Simulation summary

1. Hg6ZnS7 [I-4m2], at 0.5 GPa: LDA V/N 24 A^3/atom
2. NaNiO₄Te [Imma, no. 74]: PBE+U E_form -1.5 eV per atom
3. Mo₃Te₈W [Pmm2, no. 25], +1.5% [010]/[001] shear strain: rev-vdW-DF2 ΔE vs. the undeformed cell 0.372 meV atom⁻¹, shearing stress (τ) 0.309 GPa
4. O₆SnWYb [P4mm, no. 99], P = 6 GPa: r2SCAN density of electronic states g(E) within roughly 0.2 eV on either side of the Fermi level 0.657 states/eV per atom
5. InGaAl2O6 [R3], -1.5% uniaxial strain along [11-20]: PBEsol CBM effective mass 0.31 m_e
6. TaAl [R-3m]: WC E_form -0.1 eV per atom [experiment: TaAl (phase not stated): formation enthalpy = -19.2 kcal/mol, or -0.416 eV/atom (298 K)]
7. Al₄AsP₃ [Amm2, no. 38]: PBE isotropic shear modulus μ (Hill approximation) 45.25 GPa, Young's modulus (Voigt–Reuss–Hill average) 113.9 GPa, polycrystalline Poisson's ratio ν (Hill average) 0.259, empirical-model Hv 6.832 GPa, isotropic aggregate VP 7.225 km s⁻¹
8. monoclinic HNaO, uniaxial [010] strain of -1.5%: PBEsol (remark: without LO-TO splitting) highest optical phonon frequency at Γ 3754 1/cm